Crystal  Symmetry  Case  Functional  Remark  Result
cubic boron monoarsenide  -  zinc atom occupying a boron lattice site, lowest-energy configuration for each charge state  DFT (r2SCAN)  not checked against measurements  one third of the trace of the isotropic elastic dipole tensor, Tr(P)/3, in the -1 charge state with the Fermi energy at the valence-band edge (positive if the defect expands the lattice) 12.4 eV
In-Ga-Zn oxide (amorphous, 5:1:6 metal atomic ratio)  -  O atom (neighbours In at 2.08 Å (which has 5 O), In at 2.21 Å (5 O), Zn at 2.22 Å (6 O), In at 2.40 Å (5 O)), melt-quench model no. 7, without defects, 1 eV smearing, energy calibration from the experimental ZnO peak position  LAK with a full core hole on r²SCAN geometries  not checked against measurements; a learned potential made the glass  oxygen K-edge photoabsorption cross section at peak 1 of 3 1.12 Mb; σ_peak (O K-edge, 2nd of 3 peaks) 0.64 Mb; oxygen K-edge X-ray absorption cross section at peak 3 of 3 0.81 Mb
amorphous SiO₂ with 4.1 OH/nm²  -  band of the symmetric C-H stretch of CH3 bonded to Si (2 modes per cell) at the reacting site after the step O-H* + SiMe3(NEt2) → O-SiMe2(NEt2)* + CH4, 1.5 nm² per periodic cell  r²SCAN+rVV10  not checked against measurements; one small patch, and a learned potential made the glass; the product may have lower forms  IR intensity per cell with the field normal to the surface 0.6 km/mol
diffusion of the pair of substitutional Si and a vacancy on Ta sites along the (10-12) twin boundary in WC-type TaN  -  -  RPBE  not checked against measurements; not relaxed in its magnetic state  lowest activation energy for migration along the boundary minus that in the bulk -0.13 eV; migration barrier in the easiest direction minus the bulk's, plus the segregation energy -1.43 eV
bare TiN(100)  -  B atom (in BCl2; bonded to 2 Cl, and to N and Ti of the surface) of the adsorbed product of the step BCl3 → BCl2* + Cl*, coverage 0.86 per nm²  PBEsol ΔSCF on r²SCAN+rVV10 geometries  not checked against measurements; the product may have lower forms  shift in B 1s core ionisation energy (binding energy plus adsorbate-free surface work function) relative to boron attached to 3 Cl in BCl₃ gas -6.38 eV
MoC (molybdenum monocarbide)  P6̄m2, hexagonal  Au impurity, element-rich limits at μ_i = μ_i(pure element) or where a vacancy formation energy reaches zero, other compounds neglected  optB86b-vdW on r²SCAN geometries  not checked against measurements  activation energy for interstitial diffusion at equilibrium under Mo-rich conditions, referenced to the most stable site 8.74 eV; activation energy for interstitial diffusion at equilibrium under C-rich conditions, referenced to the most stable site 9.19 eV
solid Y(phen)(acac)3  -  hypothetical molecular crystal, P21/c, primitive cell containing 4 f.u., structure prototype: the Er analog  r²SCAN-D4//rev-vdW-DF2  the same calculation in rev-vdW-DF2 missed its lab check on differences between like compounds  static sublimation energy without vibrational contributions 183.5 kJ/mol; ΔH_sub(298 K) estimated as ΔE_static − 2RT 178.6 kJ/mol; D4 term of the sublimation energy excluding zero-point and thermal effects 103.1 kJ/mol
a-In₂O₃  -  In atom (neighbours O at 2.08, 2.19, 2.20, 2.24 and 2.29 Å; H at 1.90 Å; nearest metal In at 3.18 Å; 1.9 Å from the defect) at interstitial H (charge -1; as H on metal; nearest metals In at 1.9 Å, In at 2.0 Å, In at 2.9 Å, In at 3.3 Å and In at 3.4 Å)  HSE06 on r²SCAN geometries  such values missed their lab check, which had only other elements; a learned potential made the glass; the structure isn't a minimum in HSE06; usually not the lowest form at this charge  ¹¹⁵In quadrupolar coupling constant C_Q -230 MHz; EFG asymmetry parameter η 0.56
β-ZrF₄(100) with one added ZrF₄ unit  -  ligand transfer F* + SOCl2 → Cl* + SOFCl, which hands Cl to the added Zr atom (originally bonded to 6 F), 1.54 nm² slab cell  rev-vdW-DF2//r²SCAN+rVV10  r2SCAN+rVV10 missed its lab check on barriers; a higher saddle may lie on the way; the barrier may be largely the molecule's release from another site  barrier height measured from the adsorbed state 1.05 eV; relative energy of the transition state, with the separated reactants as zero 0.36 eV; reverse barrier from the adsorbed products 0.34 eV; overall activation barrier including product desorption (maximum energy increase from any state to a subsequent one) 1.05 eV
CoSi2  Fm-3m  fluorite-type structure, in tension along [211], other stresses relaxed  DFT (r2SCAN)  -  stiffness of the softest long-wavelength acoustic mode at a tensile strain of 7.5% 28.0 GPa
TaAl₃ (tantalum trialuminide)  I4/mmm, tetragonal  D0_22 structure, biaxial tension in (100) with ε₁₁ = ε₂₂, σ₃₃ = 0 along the plane normal  DFT (PBEsol)  past the first instability in r2SCAN  average in-plane true stress at 9% biaxial strain 15.0 GPa; average in-plane true stress at 10% biaxial strain 15.1 GPa; average in-plane true stress at 10.5% biaxial strain 14.9 GPa; average in-plane true stress at 11% biaxial strain 14.3 GPa; average in-plane true stress at 12% biaxial strain 7.38 GPa
the reaction Ru(C6H6)(chd)* → Ru(chd)* + C6H6* on Al-terminated RuAl(100) precovered with 22.3 Ru per nm²  -  1.61 nm² cell, chd: 1,3-cyclohexadiene  rev-vdW-DF2  this method missed its lab check on clean surfaces' barriers; the saddle has no imaginary mode on a rigid slab; the program warned about an electronic state; the search may have missed a lower arrangement of the layer; an earlier saddle may be higher  E_TS − E(gas-phase reactant) -6.68 eV
the gas-phase dissociative ionization e⁻ + VHEt3 → VHEt2⁺ (rearranged) + C2H5 + 2 e⁻  -  -  B2GP-PLYP-D3(BJ)//ωB97X-D3(BJ)  not checked against measurements; a ground state's spin is unsure  thermodynamic threshold energy at 0 K 8.49 eV
wurtzite AlN  P63mc  Be on Al's site next to S on N's site, charge +1, spin 1/2, about Cs symmetry, nucleus: N with 3 Al at 1.90 Å, with the most spin  PBEsol on HSE06 geometries  -  isotropic part of the nitrogen-14 hyperfine tensor 14.8 MHz; ¹⁴N dipolar HFCC A_dip (A∥ = A_iso + 2A_dip) 26.6 MHz; C_Q(¹⁴N) 4.37 MHz; integrated spin magnetization in the atom's Voronoi volume 0.577 electrons
shorted capacitor of polar (Pca21) Hf0.5Zr0.5O2 (001) on Ti-ended TiN(111) and under Au(111)  -  8 cation planes thick, ordered alloy, rock-salt TiN and fcc Au strained to fit the film, abrupt single-domain model, polarization counted from cubic fluorite, polarized toward the top interface, planes counted from the interface that the polarization points away from  r²SCAN+rVV10  not checked against measurements; an electrode reconstructed  layer-averaged cation Bader charge (cation layer 1) 2.29 e; layer-averaged cation Bader charge (cation layer 2) 2.67 e; layer-averaged cation Bader charge (cation layer 3) 2.67 e; layer-averaged cation Bader charge (cation layer 4) 2.67 e; layer-averaged cation Bader charge (cation layer 5) 2.67 e; layer-averaged cation Bader charge (cation layer 6) 2.68 e
a Si dangling bond (backed by two Si and one Ge) near the interface of SiO2 on Si0.75Ge0.25(110) strained to Si  -  0.8 Å into the Si0.75Ge0.25 from interface 2, total charge 0, reaction: Si• + HF → Si-F + H  LC-ωPBE  one path at one site in one model; the released atom ends up bonded, not free; not checked against measurements  ΔE_IS vs. DB⁰ + HF(g) 0.13 eV; E_TS − E(DB⁰) − E(HF, gas) 1.76 eV; E_FS − E(DB⁰) − E(HF, gas) 0.28 eV